Computed values

Calculations on Fe5ZnN2 [Cmmm] with r2SCAN meta-GGA yield an enthalpy of formation of -0.04 eV atom⁻¹. With r2SCAN meta-GGA, we obtain for Al3C [R-3m, No. 166] (spin-unpolarized) an enthalpy of formation of 0.14 eV atom⁻¹. Experiment gives CrSi (P213) a formation enthalpy of -13.1 kcal/mol (298 K). With r2SCAN meta-GGA, we obtain for FeSi-type CrSi an enthalpy of formation of -0.17 eV atom⁻¹. With r2SCAN+rVV10, we obtain for YB3O6 [C2, No. 5] an enthalpy of formation of -2.96 eV atom⁻¹. Calculations on CuCoScF7 [C2221] with r2SCAN+U yield an enthalpy of formation of -2.93 eV atom⁻¹. With r2SCAN meta-GGA, we obtain for MgInN [P-3m1, No. 164] an enthalpy of formation of -0.40 eV atom⁻¹. Calculations on Mn2NF [Cmmm, No. 65] with r2SCAN meta-GGA yield an enthalpy of formation of -1.41 eV atom⁻¹. Calculations on BaSr2Mn4Cd2As4 [I4/mmm] with r2SCAN meta-GGA yield an enthalpy of formation of -0.79 eV atom⁻¹. With r2SCAN+U, we obtain for Zn2WO4 [P4_122, No. 91] an enthalpy of formation of -1.77 eV atom⁻¹. With r2SCAN meta-GGA, we obtain for MnIn2AlO6 [P-6m2, No. 187] an enthalpy of formation of -2.25 eV atom⁻¹. With r2SCAN meta-GGA, we obtain for SrSc12S19 [P6_3/mmc, No. 194] an enthalpy of formation of -2.11 eV atom⁻¹. With r2SCAN meta-GGA, we obtain for ScHf3N5 [R-3m] an enthalpy of formation of -1.90 eV atom⁻¹. With r2SCAN meta-GGA, we obtain for YNb3C3 [C2/m] an enthalpy of formation of -0.61 eV atom⁻¹. With r2SCAN meta-GGA, we obtain for Cs(N2O3)(NO3) [P1] an enthalpy of formation of -0.53 eV atom⁻¹. With r2SCAN meta-GGA, we obtain for Zn2MoSiN4 [Pc, No. 7] an enthalpy of formation of -0.65 eV atom⁻¹. With r2SCAN meta-GGA, we obtain for HfMo3O6 [P-1, No. 2] an enthalpy of formation of -2.27 eV atom⁻¹.